Simulation summary

Fe7Ni3, (100) film, about 13 Å thick ({110} on the underlying cubic axes), with Mn for the outermost Fe by HSE06 => calculated band gap 0.00 eV
Au2Sn (space group I4/mmm) by HSEsol => calculated band gap 0.00 eV
B2 RuAl, Sc substitutional on Ru (ScRu), site fraction 1/16 by OFR2 (remark: doubtful: it includes the strain energy of another functional's geometry) => substitution energy 0.37 eV
Y<sub>2</sub>RuCo, (110)-oriented film, ~7 Å thick, outermost Co replaced by Pt by PBEsol (remark: doubtful) => spin polarisation near the Fermi level -25.43 %
Mg<sub>3</sub>Pd (space group P6<sub>3</sub>cm, No. 185), neutral Mg vacancy (VMg) (site 2 of 4), supercell of 24 atoms by r²SCAN => density of states within about 0.4 eV of the Fermi level 0.419 states/eV per atom
RuLaBa2O6 (space group P-1, No. 2), Y at the Ba position, 1 in 6 by HISS (remark: not the ground state) => calculated gap between filled and empty levels 1.556 eV, net spin moment of the cell 8 μB
GaSb (space group P4<sub>2</sub>/mnm, No. 136), (001) face, 4.3 Å thick film by PBEsol => ionization potential 5.23 eV [lab value: GaSb (F-43m): ionisation energy = 4.8 eV (photoemission threshold)]
Ag<sub>2</sub>Zn<sub>7</sub> (space group P-31m, No. 162), Ni substitutional on Ag (NiAg), site fraction 1/6 by r²SCAN => lattice constant a 4.797 Å, lattice constant c 6.561 Å, mean distance from the doped site to its 12 nearest neighbours 2.680 Å, change in volume per atom -2.172 %
Rb<sub>2</sub>VF<sub>2</sub>Cl<sub>4</sub> (space group C2/m, No. 12) by PBEsol => bulk modulus 11 GPa
Sr<sub>16</sub>Cu<sub>15</sub>Pd (space group P-6m2, No. 187) by BEEF-vdW => density of states within about 0.4 eV of the Fermi level 0.584 states/eV per atom
KRbCoF<sub>6</sub> (space group F-43m, No. 216) by HSE06 (remark: doubtful: the run may have ended in a false, metastable or unconverged electronic or spin state) => largest spin moment on one atom 0.907 μB
Mg<sub>8</sub>AuAl<sub>2</sub> (space group Immm, No. 71), neutral H at an interstitial site (H<sub>i</sub>), 44-atom supercell, elemental reference states by vdW-DF-cx (remark: doubtful: it includes the strain energy of another functional's geometry) => formation energy -0.09 eV